rock-salt YN (space group Fm-3m), +0.5% biaxial strain in the (001) plane by HISS (remark: without LO-TO splitting) => highest zone-center phonon 255 cm-1